First-principles data

| Crystal | Symmetry | System | Method | Remark | Substitution energy [eV] |
|---|---|---|---|---|---|
| WMo2ReS8 | Pmm2 | Bi substituting for Mo (site 2 of 2), 1 in 4 | PBE+D3(BJ) | - | 5.95 |
| BaCu2PAs | I4mm | Si substituting for As, 1 in 5 | SevenNet-l3i5 (machine-learned potential) | - | 0.59 |
| Si2GeSn | R3m | Al substituting for Si (next to 1 Ge and 3 Sn), 1 in 14 | PET-OMat-S (machine-learned potential) | - | 0.33 |
| NaAg2 | Fd-3m, cubic | tungsten replacing sodium, 1 out of 8 | DFT-PBEsol | doubtful: it includes the strain energy of another functional's geometry | 5.50 |
| SnGe3 | Fmm2, orthorhombic | gallium replacing tin, 1 out of 8 | AM05 | doubtful: it includes the strain energy of another functional's geometry | 0.02 |
| Be2Zn6S6TeSe | Pm, monoclinic | phosphorus replacing sulfur (site 4 of 6), 1 out of 12 | PET-OMat-S (machine-learned potential) | - | 1.65 |
| A-La2O3 | - | barium replacing lanthanum, 1 out of 12 | DFT-PBE | - | 4.25 |
| Ti2CN | P4/mmm, tetragonal | silicon replacing carbon, 1 out of 8 | PET-MAD-S 1.6 (machine-learned potential) | - | 3.71 |